DFT results

With LAK, we obtain for Se replacing Te (site 1 of 2) in InSbTe<sub>2</sub> (space group R3m, #160) (substituted fraction x = 1/14) a theoretical highest occupied to lowest unoccupied eigenvalue gap of 0.024 eV.

With vdW-DF3-opt1, we obtain for Zn2In2S5 (space group R3m) a theoretical highest occupied to lowest unoccupied eigenvalue gap of 0.070 eV.

Calculations on neutral antisite Al on the Zn sublattice in Al<sub>3</sub>CrO<sub>8</sub>Zn<sub>2</sub> (space group R-3m, #166) (28 atoms/cell) with DFT-LDA yield a theoretical highest occupied to lowest unoccupied eigenvalue gap of 0.000 eV.

Calculations on a neutral As vacancy (site 1 of 4) in Al<sub>3</sub>As<sub>2</sub>Sb (space group Pm, #6) (48 atoms/cell) with DFT (PBEsol) yield a theoretical highest occupied to lowest unoccupied eigenvalue gap of 0.000 eV.

With HSE06+D3(BJ), we obtain for a neutral Hf vacancy (site 2 of 2) in Hf<sub>3</sub>Se<sub>8</sub>Ti (space group P-3m1, #164) (36 atoms/cell) a theoretical highest occupied to lowest unoccupied eigenvalue gap of 0.000 eV.

Calculations on a neutral Ga interstitial in AlGa<sub>3</sub>NP<sub>3</sub> (space group P3m1, #156) (32 atoms/cell) with PBEsol0 yield a theoretical highest occupied to lowest unoccupied eigenvalue gap of 0.000 eV.

With DFT-LDA, we obtain for As<sub>3</sub>GaIn<sub>2</sub> (space group P2<sub>1</sub>, #4) a theoretical highest occupied to lowest unoccupied eigenvalue gap of 0.000 eV.

With HSE06 hybrid DFT, we obtain for Se replacing As (site 2 of 2) in As<sub>3</sub>Ga<sub>4</sub>In<sub>4</sub>Sb<sub>5</sub> (space group P1, #1) (substituted fraction x = 1/6) a theoretical highest occupied to lowest unoccupied eigenvalue gap of 0.000 eV.